r2SCAN+rVV10//rev-vdW-DF2 run on CCN adsorbed on Ni/Si-terminated NiSi(111) (remark: the same calculation in rev-vdW-DF2 missed its lab check) finished: ΔE_form with CH4, NH3 and H2 gases as the energy reference = 3.62 eV
HSE06 (relaxed in HSE06) run on single water molecule introduced into a-In2O3 (remaining whole or reacting to form two -OH groups), mean over sites beside voids, Fermi level at the conduction band minimum, against water vapour (remark: a learned potential made the glass; not checked against measurements, and a related check on crystals missed; without dispersion) finished: formation energy (charge 0, as two hydroxyls) = -1.14 eV, formation energy (charge 0, as a whole molecule) = -0.46 eV
rev-vdW-DF2 run on CCHCCHC on O-precovered Ru(0001) (9.8 O/nm²), slab cell with a surface area of 1.02 nm² (remark: this method missed its lab check on clean surfaces; the layer rearranges into a higher form than its reference, and a lower one may exist) finished: formation energy relative to CH4(g) and H2(g) = 6.93 eV, change in adsorption energy relative to the clean surface (positive = weaker binding) = 1.95 eV
optB88-vdW//rev-vdW-DF2 run on CH* on Si/Ti-terminated Ti5Si3(0001) (remark: the same calculation in rev-vdW-DF2 missed its lab check; the program warned about an electronic state) finished: formation energy relative to CH4(g) and H2(g) = 0.31 eV
DD-PBE0 run on interstitial O in amorphous In-Ga-Zn oxide (In:Ga:Zn = 2:1:1), at a site where it rests at charge 0 as a peroxide ion, with O bonded to In at 2.25 Å, In at 2.38 Å, In at 2.43 Å, and O bonded to In at 2.27 Å, Ga at 2.34 Å, In at 2.47 Å, Fermi level at the conduction band minimum, against ½O2 (remark: a learned potential made the glass; not checked against measurements, and a related check on crystals missed; a single hole may be bound too weakly; one site in one model; includes a lasting rearrangement of the glass) finished: energy required to form the defect in charge state -1 = -0.14 eV
RPBE//rev-vdW-DF2 run on SiH3SiH2 adsorbed on Si-terminated C54-TiSi2(111) (remark: the same calculation in rev-vdW-DF2 missed its lab check) finished: formation energy relative to SiH4(g) and H2(g) = 0.12 eV
DD-PBE0 run on chlorine-on-oxygen substitutional defect in InGaZnO4 (amorphous, 3 K/ps cooling), O site, original bond lengths Zn–O 2.02 Å, In–O 2.07 Å, Zn–O 2.10 Å, In–O 2.12 Å, EF at the CBM, referenced to ½Cl2 and ½O2 (remark: a learned potential made the glass; not checked against measurements; one site in one model; the ion has left its site, so it's more like an interstitial near a neutral vacancy; includes a lasting rearrangement of the glass) finished: energy required to form the defect in charge state -1 = 2.83 eV
HISS run on an O vacancy near the interface of amorphous HfO2 on amorphous InGaZnO4, 5.1 Å into the amorphous InGaZnO4 from interface 1, at a site bonded to 2 Ga + 1 In + 1 Zn, Fermi level at the VBM of amorphous InGaZnO4, against O2 molecules (remark: one site in one model; the defect moves or rebonds away from this site; not converged with the cell's size; a lower structure may be missing; not checked against measurements) finished: formation energy of the +2 charge state = -3.49 eV